Q: What does r2SCAN+rVV10 give for monoclinic Rb3CeAc2Se6 (space group C2/m)?
A: The conduction-band effective mass is 25.00 m_e.